DFT results

The (10-10) surface of ZrN in P63/mmc (5.5 Å film) was studied in PBE+rVV10L (remark: doubtful: it includes the strain energy of another functional's geometry), where its surface energy equals 1.75 J/m².